Computed values

Calculations on Cu2ZnSiSSe3 in No. 8 (-0.8% biaxial strain parallel to (001)) with HSE yield a volume per atom of 20.5 A^3/atom.

With r²SCAN, we obtain for Hf2Ru in P-3m1 (remark: without LO-TO splitting) a highest phonon wavenumber at q = 0 (without LO–TO splitting) of 177 1/cm.

Calculations on TaAlSi in No. 43 with HSE12s+SOC yield a DOS within ~0.2 eV of EF of 0.242 states/eV per atom.

Calculations on alpha-germanium monoselenide in No. 62 (ε_[010] = +1%, uniaxial) with LDA yield a wavenumber of the lowest-lying optical phonon at the Brillouin zone centre (negative if imaginary) of 29.22 1/cm.

With optB86b-vdW, we obtain for Sc2Te in No. 139 a volume per atom of 22.3 A^3/atom.

With PET-MAD-S 1.6 (machine-learned potential), we obtain for Lu3InS in No. 221 a polycrystalline longitudinal elastic wave velocity vl of 3.986 km s⁻¹, a S-wave velocity of the polycrystalline material of 2.203 km s⁻¹ and an elastic-constant Debye temperature TD of 250.1 K.

Calculations on ordered Ga2Te0.5Se2.5 in No. 1 with DD-RSH-CAM yield a computed electronic band gap of 1.79 eV.

With HSE, we obtain for MgY3C in No. 221 (ε_[110] = +2%, uniaxial) (remark: without LO-TO splitting) a highest phonon wavenumber at q = 0 (without LO–TO splitting) of 302 1/cm.

With r²SCAN, we obtain for WTiS2Se2 in No. 156 (remark: doubtful: it includes the strain energy of another functional's geometry) an E_form of -1.00 eV per atom.

With BLYP+D3(BJ), we obtain for zinc silicon nitride in No. 160 an orientationally averaged effective hole mass (harmonic average) of 0.658 m₀.

Calculations on HgMg3TeSe3 in No. 160 with GGA-PBEsol yield a computed electronic band gap of 1.08 eV.

Calculations on ZrCu2Ge2 in No. 139 with r²SCAN yield a lattice parameter a of 3.816 Å, a c of 10.58 Å, a crystal density of 7.837 g cm⁻³ and a ⟨dNN⟩ of 2.506 Å.

With r²SCAN, we obtain for copper selenophosphate in No. 215 (+0.5% biaxial strain parallel to (001)) a wavenumber of the lowest-lying optical phonon at the Brillouin zone centre (negative if imaginary) of 58.18 1/cm.

With r²SCAN, we obtain for Ti2PdAu3 in P4mm a DOS within ~0.2 eV of EF of 0.525 states/eV per atom.

Calculations on KCoO2 in No. 129 (+1% biaxial strain parallel to (001)) with HSE (remark: not the ground state) yield a wavenumber of the lowest-lying optical phonon at the Brillouin zone centre (negative if imaginary) of 103.9 1/cm.

Calculations on Cd2Hg3STe4 in Cm (-2.4% uniaxial strain along [010], other dimensions held) with Stillinger-Weber (force field) yield a wavenumber of the lowest-lying optical phonon at the Brillouin zone centre (negative if imaginary) of 37.43 1/cm.

With PET-MAD-S 1.6 (machine-learned potential), we obtain for In2B4As3Sb3 in No. 156 an E_form of 0.19 eV per atom.

Calculations on Rh2NiAl3 in No. 123 with optB86b-vdW yield a DOS within ~0.4 eV of EF of 0.391 states/eV per atom.

Calculations on InGa2PBi2 in No. 119 with r²SCAN yield a DOS within ~0.2 eV of EF of 0.074 states/eV per atom.

Calculations on W2Ti2S7Se in No. 156 (+1.5% biaxial strain parallel to (0001)) with r²SCAN+D3(BJ) (remark: without LO-TO splitting) yield a highest phonon wavenumber at q = 0 (without LO–TO splitting) of 420 1/cm.

With HSE, we obtain for ordered In0.8Al0.2N in No. 119 a computed electronic band gap of 1.07 eV.

Calculations on molybdenum dinitride in No. 187 (+0.75% biaxial strain parallel to (0001)) with r²SCAN yield a lattice parameter a of 2.931 Å, a c of 3.870 Å, a crystal density of 7.148 g cm⁻³, a ⟨dNN⟩ of 1.630 Å, a shortest N–neighbor distance in the first coordination shell of 1.397 Å and a maximum first-shell N–neighbour separation r_max of 1.397 Å.

Calculations on RbAuF6 in R-3m with CAM-B3LYP yield a computed electronic band gap of 8.00 eV.

Calculations on Y3C in No. 167 (in the Y3O lattice) with GGA-PBEsol yield a DOS within ~0.2 eV of EF of 1.288 states/eV per atom.